First-principles data

Calculations on a Si vacancy with added 3 H near the interface of SiO2 on the polar faces of 4H-SiC (0.7 Å deep in 4H-SiC, interface 1, Si-face (0001) 4H-SiC/SiO2) with HSE06 (remark: one site in one model; the passivant doesn't stay bonded at the defect; the defect moves or rebonds away from this site; its rebonding leaves an atom further out short of a bond; its depth differs with its charge; this method missed its lab check) yield an isotropic C-13 hyperfine coupling of the atom with the most spin (charge state +4) of 106.3 MHz.